We ran r²SCAN+U shifted to the HSE06 gap on Co2SrF6 [P-31m] and found that its direct-transition absorption onset at α = 1 × 10⁴ cm⁻¹ is 5.14 eV, its calculated blueshift of the absorption onset from the bandgap is 0.06 eV, its direct-transition absorption onset at α = 10 × 10⁴ cm⁻¹ is 7.97 eV, its optical absorption coefficient for vertical transitions at a wavelength of 589 nm is 0.00 per μm and its photovoltaic efficiency limit of a 0.5 μm film from direct optical transitions is 0.0 %.

When Nb4CaO11 [P6322] is calculated with r²SCAN shifted to the HSE06 gap, the direct-transition absorption onset at α = 1 × 10⁴ cm⁻¹ is 4.34 eV, the calculated blueshift of the absorption onset from the bandgap is 0.10 eV, the direct-transition absorption onset at α = 10 × 10⁴ cm⁻¹ is 4.65 eV, the optical absorption coefficient for vertical transitions at a wavelength of 589 nm is 0.00 per μm and the photovoltaic efficiency limit of a 0.5 μm film from direct optical transitions is 0.0 %.

When BiTaO4 [Cm] is calculated with r²SCAN shifted to the HSE06 gap, the direct-transition absorption onset at α = 1 × 10⁴ cm⁻¹ is 4.80 eV, the calculated blueshift of the absorption onset from the bandgap is 0.61 eV, the direct-transition absorption onset at α = 10 × 10⁴ cm⁻¹ is 5.28 eV, the optical absorption coefficient for vertical transitions at a wavelength of 589 nm is 0.00 per μm and the photovoltaic efficiency limit of a 0.5 μm film from direct optical transitions is 0.0 %.

We ran r²SCAN shifted to the HSE06 gap with spin–orbit coupling on C8H26Br6O4S4Te [P-1] and found that its direct-transition absorption onset at α = 1 × 10⁴ cm⁻¹ is 3.11 eV, its calculated blueshift of the absorption onset from the bandgap is 0.02 eV, its direct-transition absorption onset at α = 10 × 10⁴ cm⁻¹ is 3.11 eV, its optical absorption coefficient for vertical transitions at a wavelength of 589 nm is 0.00 per μm and its photovoltaic efficiency limit of a 0.5 μm film from direct optical transitions is 3.3 %.

When Na2Ca3Ta2O9 [R32] is calculated with r²SCAN shifted to the HSE06 gap, the direct-transition absorption onset at α = 1 × 10⁴ cm⁻¹ is 5.51 eV, the calculated blueshift of the absorption onset from the bandgap is 0.27 eV, the direct-transition absorption onset at α = 10 × 10⁴ cm⁻¹ is 5.91 eV, the optical absorption coefficient for vertical transitions at a wavelength of 589 nm is 0.00 per μm and the photovoltaic efficiency limit of a 0.5 μm film from direct optical transitions is 0.0 %.

We ran r²SCAN shifted to the HSE06 gap with spin–orbit coupling on LiAt·H2O [Pmma] and found that its direct-transition absorption onset at α = 1 × 10⁴ cm⁻¹ is 3.08 eV, its calculated blueshift of the absorption onset from the bandgap is 0.17 eV, its direct-transition absorption onset at α = 10 × 10⁴ cm⁻¹ is 4.18 eV, its optical absorption coefficient for vertical transitions at a wavelength of 589 nm is 0.00 per μm and its photovoltaic efficiency limit of a 0.5 μm film from direct optical transitions is 3.5 %.

We ran r²SCAN shifted to the HSE06 gap on monoclinic wolframite NbScO4 and found that its direct-transition absorption onset at α = 1 × 10⁴ cm⁻¹ is 5.22 eV, its calculated blueshift of the absorption onset from the bandgap is 0.09 eV, its direct-transition absorption onset at α = 10 × 10⁴ cm⁻¹ is 5.45 eV, its optical absorption coefficient for vertical transitions at a wavelength of 589 nm is 0.00 per μm and its photovoltaic efficiency limit of a 0.5 μm film from direct optical transitions is 0.0 %.

We ran r²SCAN+rVV10 shifted to the HSE06 gap on C8H8N2OS [P-1] and found that its direct-transition absorption onset at α = 1 × 10⁴ cm⁻¹ is 3.76 eV, its calculated blueshift of the absorption onset from the bandgap is 0.06 eV, its direct-transition absorption onset at α = 10 × 10⁴ cm⁻¹ is 3.98 eV, its optical absorption coefficient for vertical transitions at a wavelength of 589 nm is 0.00 per μm and its photovoltaic efficiency limit of a 0.5 μm film from direct optical transitions is 0.4 %.

We ran r²SCAN+rVV10 shifted to the HSE06 gap on C26H42N4 [P-1] and found that its direct-transition absorption onset at α = 1 × 10⁴ cm⁻¹ is 4.00 eV, its calculated blueshift of the absorption onset from the bandgap is 0.07 eV, its direct-transition absorption onset at α = 10 × 10⁴ cm⁻¹ is 4.04 eV, its optical absorption coefficient for vertical transitions at a wavelength of 589 nm is 0.00 per μm and its photovoltaic efficiency limit of a 0.5 μm film from direct optical transitions is 0.0 %.

When AuYO2 [P63/mmc] is calculated with r²SCAN shifted to the HSE06 gap, the direct-transition absorption onset at α = 1 × 10⁴ cm⁻¹ is 3.65 eV, the calculated blueshift of the absorption onset from the bandgap is 0.00 eV, the direct-transition absorption onset at α = 10 × 10⁴ cm⁻¹ is 3.72 eV, the optical absorption coefficient for vertical transitions at a wavelength of 589 nm is 0.00 per μm and the photovoltaic efficiency limit of a 0.5 μm film from direct optical transitions is 0.7 %.

When C5H11Cl2O3V [P-1] is calculated with r²SCAN+rVV10 shifted to the HSE06 gap, the direct-transition absorption onset at α = 1 × 10⁴ cm⁻¹ is 3.44 eV, the calculated blueshift of the absorption onset from the bandgap is 0.03 eV, the direct-transition absorption onset at α = 10 × 10⁴ cm⁻¹ is 3.91 eV, the optical absorption coefficient for vertical transitions at a wavelength of 589 nm is 0.00 per μm and the photovoltaic efficiency limit of a 0.5 μm film from direct optical transitions is 1.3 %.

When C14H13NO5 [P-1] is calculated with r²SCAN+rVV10 shifted to the HSE06 gap, the direct-transition absorption onset at α = 1 × 10⁴ cm⁻¹ is 3.67 eV, the calculated blueshift of the absorption onset from the bandgap is 0.02 eV, the direct-transition absorption onset at α = 10 × 10⁴ cm⁻¹ is 3.81 eV, the optical absorption coefficient for vertical transitions at a wavelength of 589 nm is 0.00 per μm and the photovoltaic efficiency limit of a 0.5 μm film from direct optical transitions is 0.6 %.

When C18H14OS2 [P-1] is calculated with r²SCAN+rVV10 shifted to the HSE06 gap, the direct-transition absorption onset at α = 1 × 10⁴ cm⁻¹ is 3.27 eV, the calculated blueshift of the absorption onset from the bandgap is 0.04 eV, the direct-transition absorption onset at α = 10 × 10⁴ cm⁻¹ is 3.27 eV, the optical absorption coefficient for vertical transitions at a wavelength of 589 nm is 0.00 per μm and the photovoltaic efficiency limit of a 0.5 μm film from direct optical transitions is 2.0 %.

We ran r²SCAN+rVV10 shifted to the HSE06 gap on LaCsS2 [R-3m] and found that its direct-transition absorption onset at α = 1 × 10⁴ cm⁻¹ is 3.53 eV, its calculated blueshift of the absorption onset from the bandgap is 0.21 eV, its direct-transition absorption onset at α = 10 × 10⁴ cm⁻¹ is 3.73 eV, its optical absorption coefficient for vertical transitions at a wavelength of 589 nm is 0.00 per μm and its photovoltaic efficiency limit of a 0.5 μm film from direct optical transitions is 1.0 %.

We ran r²SCAN shifted to the HSE06 gap on DyNd2Cs3O6 [C2/m] (remark: 4f levels left out) and found that its direct-transition absorption onset at α = 1 × 10⁴ cm⁻¹ is 4.06 eV, its calculated blueshift of the absorption onset from the bandgap is 0.10 eV, its direct-transition absorption onset at α = 10 × 10⁴ cm⁻¹ is 5.57 eV, its optical absorption coefficient for vertical transitions at a wavelength of 589 nm is 0.00 per μm and its photovoltaic efficiency limit of a 0.5 μm film from direct optical transitions is 0.0 %.

We ran r²SCAN+rVV10 shifted to the HSE06 gap on C16H14F2N2O2 [P-1] and found that its direct-transition absorption onset at α = 1 × 10⁴ cm⁻¹ is 4.72 eV, its calculated blueshift of the absorption onset from the bandgap is 0.21 eV, its direct-transition absorption onset at α = 10 × 10⁴ cm⁻¹ is 4.80 eV, its optical absorption coefficient for vertical transitions at a wavelength of 589 nm is 0.00 per μm and its photovoltaic efficiency limit of a 0.5 μm film from direct optical transitions is 0.0 %.

When AuCuCs2F8 [Immm] is calculated with r²SCAN shifted to the HSE06 gap, the direct-transition absorption onset at α = 1 × 10⁴ cm⁻¹ is 3.51 eV, the calculated blueshift of the absorption onset from the bandgap is 0.02 eV, the direct-transition absorption onset at α = 10 × 10⁴ cm⁻¹ is 3.57 eV, the optical absorption coefficient for vertical transitions at a wavelength of 589 nm is 0.00 per μm and the photovoltaic efficiency limit of a 0.5 μm film from direct optical transitions is 0.6 %.

When V3OF11 [Pc] is calculated with r²SCAN+U+rVV10 shifted to the HSE06 gap, the direct-transition absorption onset at α = 1 × 10⁴ cm⁻¹ is 4.66 eV, the calculated blueshift of the absorption onset from the bandgap is 0.99 eV, the direct-transition absorption onset at α = 10 × 10⁴ cm⁻¹ is 5.44 eV, the optical absorption coefficient for vertical transitions at a wavelength of 589 nm is 0.00 per μm and the photovoltaic efficiency limit of a 0.5 μm film from direct optical transitions is 0.1 %.

We ran r²SCAN shifted to the HSE06 gap on Ho4Ba3O9 [R32] (remark: 4f levels left out) and found that its direct-transition absorption onset at α = 1 × 10⁴ cm⁻¹ is 4.89 eV, its calculated blueshift of the absorption onset from the bandgap is 0.15 eV, its direct-transition absorption onset at α = 10 × 10⁴ cm⁻¹ is 5.14 eV, its optical absorption coefficient for vertical transitions at a wavelength of 589 nm is 0.00 per μm and its photovoltaic efficiency limit of a 0.5 μm film from direct optical transitions is 0.0 %.

We ran r²SCAN shifted to the HSE06 gap with spin–orbit coupling on BiYO3 [Pnma] and found that its direct-transition absorption onset at α = 1 × 10⁴ cm⁻¹ is 3.82 eV, its calculated blueshift of the absorption onset from the bandgap is 0.28 eV, its direct-transition absorption onset at α = 10 × 10⁴ cm⁻¹ is 3.98 eV, its optical absorption coefficient for vertical transitions at a wavelength of 589 nm is 0.00 per μm and its photovoltaic efficiency limit of a 0.5 μm film from direct optical transitions is 0.4 %.

When Bi3OBr7 [P3m1] is calculated with r²SCAN+rVV10 shifted to the HSE06 gap, the direct-transition absorption onset at α = 1 × 10⁴ cm⁻¹ is 3.30 eV, the calculated blueshift of the absorption onset from the bandgap is 0.55 eV, the direct-transition absorption onset at α = 10 × 10⁴ cm⁻¹ is 3.52 eV, the optical absorption coefficient for vertical transitions at a wavelength of 589 nm is 0.00 per μm and the photovoltaic efficiency limit of a 0.5 μm film from direct optical transitions is 2.1 %.

When C20H14F4I2N4O2 [P-1] is calculated with r²SCAN+rVV10 shifted to the HSE06 gap, the direct-transition absorption onset at α = 1 × 10⁴ cm⁻¹ is 4.49 eV, the calculated blueshift of the absorption onset from the bandgap is 0.25 eV, the direct-transition absorption onset at α = 10 × 10⁴ cm⁻¹ is 4.82 eV, the optical absorption coefficient for vertical transitions at a wavelength of 589 nm is 0.00 per μm and the photovoltaic efficiency limit of a 0.5 μm film from direct optical transitions is 0.0 %.

When KAgRe2O8 [C2/m] is calculated with r²SCAN shifted to the HSE06 gap, the direct-transition absorption onset at α = 1 × 10⁴ cm⁻¹ is 4.21 eV, the calculated blueshift of the absorption onset from the bandgap is 0.08 eV, the direct-transition absorption onset at α = 10 × 10⁴ cm⁻¹ is 4.58 eV, the optical absorption coefficient for vertical transitions at a wavelength of 589 nm is 0.00 per μm and the photovoltaic efficiency limit of a 0.5 μm film from direct optical transitions is 0.0 %.

We ran r²SCAN+rVV10 shifted to the HSE06 gap on H2SeBr6 [C2/c] and found that its direct-transition absorption onset at α = 1 × 10⁴ cm⁻¹ is 3.11 eV, its calculated blueshift of the absorption onset from the bandgap is 0.11 eV, its direct-transition absorption onset at α = 10 × 10⁴ cm⁻¹ is 3.19 eV, its optical absorption coefficient for vertical transitions at a wavelength of 589 nm is 0.00 per μm and its photovoltaic efficiency limit of a 0.5 μm film from direct optical transitions is 3.3 %.

We ran r²SCAN shifted to the HSE06 gap on RbKPbF6 [P-31c] and found that its direct-transition absorption onset at α = 1 × 10⁴ cm⁻¹ is 6.15 eV, its calculated blueshift of the absorption onset from the bandgap is 0.28 eV, its direct-transition absorption onset at α = 10 × 10⁴ cm⁻¹ is 6.37 eV, its optical absorption coefficient for vertical transitions at a wavelength of 589 nm is 0.00 per μm and its photovoltaic efficiency limit of a 0.5 μm film from direct optical transitions is 0.0 %.

When TmDyNa2S4 [P2/m] is calculated with r²SCAN shifted to the HSE06 gap (remark: 4f levels left out), the direct-transition absorption onset at α = 1 × 10⁴ cm⁻¹ is 4.05 eV, the calculated blueshift of the absorption onset from the bandgap is 0.83 eV, the direct-transition absorption onset at α = 10 × 10⁴ cm⁻¹ is 4.13 eV, the optical absorption coefficient for vertical transitions at a wavelength of 589 nm is 0.00 per μm and the photovoltaic efficiency limit of a 0.5 μm film from direct optical transitions is 0.1 %.

When chlorothionite K2CuSO4Cl2 is calculated with r²SCAN shifted to the HSE06 gap, the direct-transition absorption onset at α = 1 × 10⁴ cm⁻¹ is 4.46 eV, the calculated blueshift of the absorption onset from the bandgap is 1.03 eV, the direct-transition absorption onset at α = 10 × 10⁴ cm⁻¹ is 4.86 eV, the optical absorption coefficient for vertical transitions at a wavelength of 589 nm is 0.00 per μm and the photovoltaic efficiency limit of a 0.5 μm film from direct optical transitions is 0.2 %.

When AlTlI4 [P21/c] is calculated with r²SCAN+rVV10 shifted to the HSE06 gap, the direct-transition absorption onset at α = 1 × 10⁴ cm⁻¹ is 4.43 eV, the calculated blueshift of the absorption onset from the bandgap is 0.16 eV, the direct-transition absorption onset at α = 10 × 10⁴ cm⁻¹ is 4.60 eV, the optical absorption coefficient for vertical transitions at a wavelength of 589 nm is 0.00 per μm and the photovoltaic efficiency limit of a 0.5 μm film from direct optical transitions is 0.0 %.

We ran r²SCAN+rVV10 shifted to the HSE06 gap on C4H8N2O4 [Pbca] and found that its direct-transition absorption onset at α = 1 × 10⁴ cm⁻¹ is 6.51 eV, its calculated blueshift of the absorption onset from the bandgap is 0.08 eV, its direct-transition absorption onset at α = 10 × 10⁴ cm⁻¹ is 6.69 eV, its optical absorption coefficient for vertical transitions at a wavelength of 589 nm is 0.00 per μm and its photovoltaic efficiency limit of a 0.5 μm film from direct optical transitions is 0.0 %.

We ran r²SCAN shifted to the HSE06 gap on alpha-KNO3 and found that its direct-transition absorption onset at α = 1 × 10⁴ cm⁻¹ is 6.83 eV, its calculated blueshift of the absorption onset from the bandgap is 1.83 eV, its direct-transition absorption onset at α = 10 × 10⁴ cm⁻¹ is 6.89 eV, its optical absorption coefficient for vertical transitions at a wavelength of 589 nm is 0.00 per μm and its photovoltaic efficiency limit of a 0.5 μm film from direct optical transitions is 0.0 %.

We ran r²SCAN+U+rVV10 shifted to the HSE06 gap on MnZn2Br6 [Ibam] and found that its direct-transition absorption onset at α = 1 × 10⁴ cm⁻¹ is 4.66 eV, its calculated blueshift of the absorption onset from the bandgap is 0.07 eV, its direct-transition absorption onset at α = 10 × 10⁴ cm⁻¹ is 5.20 eV, its optical absorption coefficient for vertical transitions at a wavelength of 589 nm is 0.00 per μm and its photovoltaic efficiency limit of a 0.5 μm film from direct optical transitions is 0.0 %.

We ran r²SCAN+U shifted to the HSE06 gap on TaCrSr4O8 [Cmmm] and found that its direct-transition absorption onset at α = 1 × 10⁴ cm⁻¹ is 4.64 eV, its calculated blueshift of the absorption onset from the bandgap is 0.30 eV, its direct-transition absorption onset at α = 10 × 10⁴ cm⁻¹ is 4.95 eV, its optical absorption coefficient for vertical transitions at a wavelength of 589 nm is 0.00 per μm and its photovoltaic efficiency limit of a 0.5 μm film from direct optical transitions is 0.0 %.